DFT results

With r2SCAN, we obtain for Cs4KCuO2Se in P4/mmm, no. 123 an E_form of -1.19 eV atom⁻¹.
Calculations on Sc2GeSe in P63/mmc with r2SCAN yield a frequency of the lowest Γ-point optical mode (negative values denote imaginary frequencies) of 76.30 cm^-1.
Calculations on Nb3C2 in R-3c, no. 167 (on the lattice of Zr3C2) with r2SCAN yield an average distance from each atom to its closest neighbor of 2.309 angstrom and a mean distance between the niobium site and the 4 closest atoms of 2.333 angstrom.
Calculations on YAg2In4 in P4/mmm, no. 123 with r2SCAN yield a bulk resistivity at room temperature of 23.0 uOhm cm.